| formula | space group | system | functional | remark | result |
|---|---|---|---|---|---|
| HfO2 | Pca21 | C on O's site next to N on O's site, charge 0, spin 1/2, on the O site with 4 Hf at a mean 2.18 Å and the O site with 4 Hf at a mean 2.18 Å, about C1 symmetry, nucleus: Hf with 6 O at 2.02 to 2.25 Å and 1 N at 2.53 Å, 3.6 Å from the atom with the most spin | r²SCAN on HSE06 geometries | the electron may be partly the host's own | net spin on the atom (in its Voronoi cell) 0.023 electrons |
| 4H-SiC | P6$_{3}$mc, hexagonal | arsenic atom occupying a silicon lattice site adjacent to a vanadium atom occupying a silicon lattice site, 4H polytype, charge +1, spin 1/2, on the hexagonal site of Si and the quasi-cubic site of Si, about Cs symmetry, nucleus: V with 4 C at 1.94 to 2.02 Å, part of the defect and with the most spin | HSE | - | net spin on the atom (in its Voronoi cell) 1.012 electrons; net s spin on the atom (in its PAW sphere) 0.009 electrons; net d spin on the atom (in its PAW sphere) 0.985 electrons |